First-principles data

Q: What does r2SCAN+rVV10 give for a C atom (in C5HF6O2; bonded to O and 2 C; one of 2 alike) of reacted hexafluoroacetylacetone (enol) (split into C5HF6O2 (on Hf) and H (on O)) on aminated m-HfO2(001) surface with bridging NH2 and bridging OH coverages of 3.8 and 3.8 nm⁻², respectively (surface concentration Γ = 0.95 nm⁻²) (remark: the surface is metastable, as it has a lower form; other products may be lower)?
A: The interatomic distance between bonded C and O atoms is 1.24 Å, the smallest bonded C–C distance is 1.41 Å, the upper end of the C–C bond-length range is 1.54 Å and the z − z(top heavy atom of the adsorbate-free surface) is 3.0 Å.